Calculated properties

| Formula | Symmetry | System | Functional | Remark | Classical h⁺ capture barrier (CCD curve crossing, q_initial = -1) [eV] | Activation barrier for capture of a hole at charge -1, Marcus model [eV] |
|---|---|---|---|---|---|---|
| monoclinic HfO2 | P21/c | Sc on Hf's site, net spin 1 μB at charge 0 and 0 μB at charge -1 | HSE06 | the same atoms are lower as another defect; the host also self-traps holes; from an extrapolated curve; such barriers missed their lab check, and real ones can be far lower | 0.06 | 0.07 |